Simulation summary

[binary-encounter-Bethe (BEB) theory on G0W0 levels//ωB97X-D3(BJ)] gaseous Al(acac), name: (acetylacetonato)aluminium (remark: not checked against measurements): electron-impact TICS at 8 eV = 0.282 Å², electron-impact TICS at 10 eV = 1.20 Å², electron-impact TICS at 12 eV = 2.28 Å², electron-impact TICS at 15 eV = 4.03 Å², electron-impact TICS at 20 eV = 7.87 Å², electron-impact TICS at 30 eV = 13.4 Å²
[binary-encounter-Bethe (BEB) theory on G0W0 levels//ωB97X-D3(BJ)] gaseous MnCp2, name: bis(cyclopentadienyl)manganese (remark: not checked against measurements; a ground state's spin is unsure): electron-impact TICS at 8 eV = 0.275 Å², electron-impact TICS at 10 eV = 1.35 Å², electron-impact TICS at 12 eV = 2.99 Å², electron-impact TICS at 15 eV = 6.21 Å², electron-impact TICS at 20 eV = 12.2 Å², electron-impact TICS at 30 eV = 20.8 Å²